Calculated properties

At the DFT (LDA) level, Ca₂Li₂STeF₂ in P4mm, #99 shows an average electron effective mass of 0.42 mₑ.
According to hybrid DFT (HSE06), BaHfS₄ in C2/c, #15 (remark: doubtful: two programs disagree under PBEsol) has an average electron effective mass of 1.81 mₑ.